FeMn5C2 (Pmn21) (pressurized to 2 GPa) was studied in MS0, where its calculated bandgap equals 0.0 eV.
Within mBEEF, Hg2BeSSe2 (Cmc21) is found to have a calculated bandgap of 0.8 eV.